DFT-PBEsol gives MnFe₂Ni₉ (P4/mmm, no. 123) an electronic density of states near the Fermi level (within about 0.4 eV) of 0.851 states/eV per atom, an electron spin polarization in an energy window around EF of -34.04 % and a largest local spin magnetic moment μ_spin of 3.213 μ_B.
DFT (LDA) gives CoAg2Al2 (R-3m) (spins ferromagnetic) an electronic density of states near the Fermi level (within about 0.4 eV) of 0.558 states/eV per atom, an electron spin polarization in an energy window around EF of -13.72 % and a largest local spin magnetic moment μ_spin of 0.417 μ_B.
DFT-PBEsol predicts that BaMo₆S₈ (R3̄, no. 148) (biaxially strained by -1% in the (0001) plane) has an electronic density of states near the Fermi level (within about 0.4 eV) of 0.531 states/eV per atom, an E_strain of 1.486 meV atom⁻¹ and a direction-averaged in-plane stress σip (positive for tension) of -1.412 GPa.
DFT (LDA) predicts that BaPbNb₂O₆ (P4/mmm, no. 123) (P4/mmm ordered phase, 67% dissimilar pairs) has an electronic density of states near the Fermi level (within about 0.4 eV) of 0.291 states/eV per atom.
DFT-PBEsol predicts that Co₄NiSi₁₀ (R3̄m, no. 166) has an electronic density of states near the Fermi level (within about 0.4 eV) of 0.271 states/eV per atom.
DFT-PBEsol predicts that In2Al5As5Sb2 (Cm) (on the lattice of Ga2Al5As5Sb2) has an electronic density of states near the Fermi level (within about 0.4 eV) of 0.077 states/eV per atom.
DFT-PBEsol gives CuCo₂O₄ (R3m, no. 160) (+3% strain along [0001], no Poisson relaxation) an electronic density of states near the Fermi level (within about 0.4 eV) of 0.677 states/eV per atom, an electron spin polarization in an energy window around EF of -5.85 %, a largest local spin magnetic moment μ_spin of 2.325 μ_B, an E_strain of 7.572 meV atom⁻¹ and an applied uniaxial stress (σ > 0 for tension) of 9.000 GPa.
MS2 predicts that InGaBSb₃ (Cm, no. 8) has an electronic density of states near the Fermi level (within about 0.4 eV) of 0.100 states/eV per atom.